With v2-sregTM, we obtain for Sn5Te6 [C2/m] a density of states within about 0.4 eV of the Fermi energy of 0.490 states/eV per atom. Calculations on P substituting for Se (next to 4 In) in MgMnIn4Se8 [R3m] (1 in 16) with DFT (LDA) (remark: not the ground state) yield a density of states within about 0.4 eV of the Fermi energy of 0.170 states/eV per atom, a spin polarization near the Fermi level of 79.13 %, a net spin magnetic moment per cell of 8.931 μB and a highest spin magnetic moment among all atomic sites of 4.388 μB. Calculations on Tl8Al [C2/m] with hybrid DFT (HSE06) yield a density of states within about 0.4 eV of the Fermi energy of 0.416 states/eV per atom. With MS-PBEl, we obtain for HfZr2Ti2N5 [Immm] a density of states within about 0.4 eV of the Fermi energy of 0.395 states/eV per atom. Calculations on Pb substituting for Ti in AlB2-type TiB2 [P6/mmm] (25% Pb) with AM05 yield a density of states within about 0.4 eV of the Fermi energy of 0.304 states/eV per atom. Calculations on a neutral vacant Ba site (Va_Ba) in Ba2La2Co4O11 [Pmmm] (38-atom host supercell) with DFT (r2SCAN) yield a density of states within about 0.4 eV of the Fermi energy of 0.376 states/eV per atom, a spin polarization near the Fermi level of -45.54 %, a net spin magnetic moment per cell of 25.31 μB and a highest spin magnetic moment among all atomic sites of 2.478 μB. With r2SCAN+rVV10, we obtain for WCo2Ni [I4/mmm] a density of states within about 0.4 eV of the Fermi energy of 1.048 states/eV per atom. Calculations on a sheet of SnGeSe4 with WC yield a density of states within about 0.4 eV of the Fermi energy of 0.237 states/eV per atom. Calculations on W5Mo7 [P2/m] with HSE12s yield a density of states within about 0.4 eV of the Fermi energy of 0.415 states/eV per atom. Calculations on ordered Ba0.875Ca0.125 [Fm-3m] with vdW-DF2 yield a density of states within about 0.4 eV of the Fermi energy of 1.350 states/eV per atom. Calculations on Ca2NbNi3As4 [C222] with DFT (r2SCAN) yield a density of states within about 0.4 eV of the Fermi energy of 0.468 states/eV per atom. Calculations on a neutral Pt-on-Hf antisite defect (Pt_Hf) in MgHfPtPd [F-43m] (32-atom host supercell) with mBEEF yield a density of states within about 0.4 eV of the Fermi energy of 0.493 states/eV per atom. With r2SCAN+D3(BJ), we obtain for substitutional vanadium on the Nb site (site 1 of 2) in NbWS4 [Cm] (1 of 6 replaced) a density of states within about 0.4 eV of the Fermi energy of 0.194 states/eV per atom, a spin polarization near the Fermi level of -44.51 %, a net spin magnetic moment per cell of 5.239 μB and a highest spin magnetic moment among all atomic sites of 1.323 μB. With EV93, we obtain for a neutral Pd vacancy (site 1 of 3) in Sr2Pd4AuGa3 [P-4m2] (30-atom cell) a density of states within about 0.4 eV of the Fermi energy of 0.454 states/eV per atom. With DFT (PBEsol), we obtain for a neutral Ga-on-Cu antisite defect (Ga_Cu) (next to 8 Cu and 4 Ga) in AuCu5Ga2 [I4/mmm] (32-atom host supercell) a density of states within about 0.4 eV of the Fermi energy of 0.296 states/eV per atom. With DFT (PBEsol), we obtain for substitutional Ag on the Zn site (Ag_Zn) in Mg5Zn [Pmmm] (1 of 12 replaced) a density of states within about 0.4 eV of the Fermi energy of 0.395 states/eV per atom. Calculations on a neutral native N interstitial (N_i) in Y4CNO2 [I4/mmm] (32-atom host supercell) with DFT (r2SCAN) yield a density of states within about 0.4 eV of the Fermi energy of 0.208 states/eV per atom. With DFT (r2SCAN), we obtain for Hf5ZrN6 [P-6] a density of states within about 0.4 eV of the Fermi energy of 0.494 states/eV per atom and a formation energy referenced to the P-62m phases of ZrN and HfN of 8.109 meV per atom. Calculations on a neutral Ni-on-V antisite in V6PtNi [Pm-3] (32-atom cell) with DFT (PBEsol) yield a density of states within about 0.4 eV of the Fermi energy of 1.206 states/eV per atom. With DFT (r2SCAN), we obtain for neutral O at an interstitial site (O_i) in Pd6Cu2Ge [P-62m] (27-atom host supercell) a density of states within about 0.4 eV of the Fermi energy of 0.551 states/eV per atom. Calculations on a neutral Zr-on-Hf antisite defect (Zr_Hf) (next to 4 C and 2 N) in Hf5ZrC3N3 [Amm2] (24-atom host supercell) with hybrid DFT (HSE06) yield a density of states within about 0.4 eV of the Fermi energy of 0.181 states/eV per atom. Calculations on substitutional Nb on the Zr site (Nb_Zr) in Zr2WGe2 [P4/mbm] (1 of 12 replaced) with DFT (PBEsol) yield a density of states within about 0.4 eV of the Fermi energy of 0.381 states/eV per atom. Calculations on substitutional Mg on the Co site (Mg_Co) in L21 NbCo2Al (12.5% Mg doping) with MS-B86bl yield a density of states within about 0.4 eV of the Fermi energy of 0.234 states/eV per atom, a spin polarization near the Fermi level of 66.21 %, a net spin magnetic moment per cell of 6.974 μB and a highest spin magnetic moment among all atomic sites of 1.303 μB. With DFT (r2SCAN), we obtain for Hf2NiCu3Ga2 [P3m1] a density of states within about 0.4 eV of the Fermi energy of 0.408 states/eV per atom.